DFT results

1. fluorite-type In2Au, Ir-for-In substitution, 1 in 16: r2SCAN lattice parameter a 6.523 Å, mean dopant–neighbour distance over the 4 closest atoms 2.861 Å, volume change per atom -2.529 %
2. Zn2CdBeS4 (space group Cm, no. 8), Cl-for-S substitution (site 1 of 8), 1 in 16: r2SCAN lattice parameter a 25.76 Å, b lattice parameter 3.739 Å, cell length c 6.559 Å, mean dopant–neighbour distance over the 4 closest atoms 2.645 Å, volume change per atom 0.219 %